Calculated properties

## Fe₆Ga₂C (P4/mmm, no. 123), Zn(Ga), Zn doping level: 12.5%
GGA-PBEsol results
lattice constant a: 3.742 Å
lattice constant c: 6.967 Å
mean distance from the doped site to its 12 nearest neighbours: 2.594 Å
change in volume per atom: 0.035 %

## Hf₂Zr₂Se₃S₅, atomically thin sheet
GGA-PBE results
lattice constant a: 7.420 Å
lattice constant b: 12.84 Å
mean distance to the nearest neighbour: 2.584 Å
height between the outermost atoms: 3.256 Å
mean distance from S to its 3 nearest neighbours: 2.564 Å

## InAs (Imm2), under +2.25% of biaxial strain in the (110) plane
GGA-PBE results
lattice constant a: 4.320 Å
lattice constant b: 4.463 Å
lattice constant c: 6.312 Å

## BeCo₂Si (Fm-3m, no. 225)
GGA-PBEsol results
lattice constant a: 5.306 Å
density: 6.889 g/cm³
mean distance to the nearest neighbour: 2.298 Å
shortest distance between two atoms: 2.298 Å

## MoWS₄ (P-6m2, no. 187), substitutional vanadium on the Mo site, 1/4 substitution
PBE+D3(BJ) results
lattice constant a: 3.157 Å
lattice constant c: 11.93 Å
mean distance from the doped site to its 6 nearest neighbours: 2.348 Å
change in volume per atom: -1.066 %

## AgCl (silver(I) chloride) (R-3m, no. 166), Cd(Ag), +2.4% equibiaxial strain parallel to (111), Cd doping level 25%
GGA-PBEsol results
lattice constant a: 3.942 Å
lattice constant c: 9.522 Å
mean distance from the doped site to its 6 nearest neighbours: 2.775 Å
change in volume per atom: 5.349 %

## Co₂Ni₂SiGe (Pm, no. 6), Pt(Ni) (next to 5 Co, 2 Ge, 3 Ni and 3 Si), Pt doping level: 12.5%
GGA-PBE results
lattice constant a: 5.151 Å
lattice constant b: 3.769 Å
lattice constant c: 7.171 Å
mean distance from the doped site to its 13 nearest neighbours: 2.642 Å
change in volume per atom: 2.383 %

## sulvanite-type copper tantalum sulfide (P-43m, no. 215), P(S), 1/16 substitution
GGA-PBEsol results
lattice constant a: 5.419 Å
mean distance from the doped site to its 4 nearest neighbours: 2.320 Å
change in volume per atom: 0.213 %

## LiFeP (P4/nmm, no. 129), Cd(Li), Cd doping level: 12.5%
GGA-PBEsol results
lattice constant a: 3.678 Å
lattice constant c: 5.817 Å
mean distance from the doped site to its 9 nearest neighbours: 2.764 Å
change in volume per atom: 1.521 %

## baddeleyite-type hafnium dioxide, Zr(Hf), Zr doping level: 25%
GGA-PBEsol results
lattice constant a: 5.091 Å
lattice constant b: 5.172 Å
lattice constant c: 5.258 Å
mean distance from the doped site to its 7 nearest neighbours: 2.149 Å
change in volume per atom: 0.785 %

## TiNb₂Mo₂N₅ (P3m1, no. 156)
GGA-PBE results
lattice constant a: 2.916 Å
lattice constant c: 14.14 Å

## GaAlN2 (P3m1), O substituting for N (next to 1 Al and 3 Ga), under +0.5% of biaxial strain in the (0001) plane, 25% O
GGA-PBEsol results
lattice constant a: 3.162 Å
lattice constant c: 5.269 Å
mean distance from the doped site to its 4 nearest neighbours: 2.027 Å
change in volume per atom: 3.667 %

## V₄GeS₈ (I-4m2, no. 119)
GGA-PBE results
lattice constant a: 6.863 Å
lattice constant c: 9.706 Å

## Sn₃Ge₃H₂, atomically thin sheet
GGA-PBEsol results
lattice constant a: 4.285 Å
lattice constant b: 7.205 Å
height between the outermost atoms: 12.46 Å

## Hf₂ZrTi₂N₅ (C2/m, no. 12), Sn(Ti), 1/6 substitution
r²SCAN results
lattice constant a: 9.989 Å
lattice constant b: 4.482 Å
lattice constant c: 7.055 Å
mean distance from the doped site to its 6 nearest neighbours: 2.216 Å
change in volume per atom: 2.132 %

## In3Al2As2Sb3 (Imm2)
GGA-PBE results
lattice constant a: 4.435 Å
lattice constant b: 4.457 Å
lattice constant c: 31.43 Å
density: 4.883 g/cm³
mean distance to the nearest neighbour: 2.671 Å
shortest distance between two atoms: 2.568 Å

## CoCu₅ (P-3m1, no. 164)
GGA-PBEsol results
lattice constant a: 2.495 Å
lattice constant c: 12.37 Å

## Zn3SSe2 (P3m1)
GGA-PBE results
lattice constant a: 3.987 Å
lattice constant c: 9.786 Å

## Ni₆AlSb (Pmm2, no. 25)
GGA-PBEsol results
lattice constant a: 4.125 Å
lattice constant b: 5.162 Å
lattice constant c: 4.386 Å
density: 8.905 g/cm³
mean distance to the nearest neighbour: 2.502 Å
mean distance from Sb to its 12 nearest neighbours: 2.570 Å

## skippenite (Bi2Se2Te) (R-3m)
PBE+D3(BJ) results
lattice constant a: 4.231 Å
lattice constant c: 28.83 Å
density: 7.840 g/cm³
mean distance to the nearest neighbour: 2.947 Å
mean spacing of the layers: 9.611 Å
measured: a = 4.183, c = 29.137 Å (tetradymite-type), density 7.94 g/cm³ (tetradymite structure, from X-ray cell)

## GaAlP₂ (P-4m2, no. 115), Zn(Al), 1/8 substitution
GGA-PBE results
lattice constant a: 3.891 Å
lattice constant c: 5.501 Å
mean distance from the doped site to its 4 nearest neighbours: 2.374 Å
change in volume per atom: -0.187 %

## Bi₂Te₃ (bismuth(III) telluride) (R-3m, no. 166), P(Te) (3-fold site), 1/21 substitution
PBE+D3(BJ) results
lattice constant a: 4.349 Å
lattice constant c: 30.27 Å
mean distance from the doped site to its 3 nearest neighbours: 2.740 Å
change in volume per atom: -1.690 %

## Ni4As3Bi (Imm2)
GGA-PBEsol results
lattice constant a: 3.665 Å
lattice constant b: 11.08 Å
lattice constant c: 5.913 Å
density: 9.245 g/cm³
mean distance to the nearest neighbour: 2.416 Å
shortest distance between two atoms: 2.320 Å

## NiPO3 (C2/m)
rev-vdW-DF2 results
remark: not the ground state
lattice constant a: 4.907 Å
lattice constant b: 8.412 Å
lattice constant c: 5.416 Å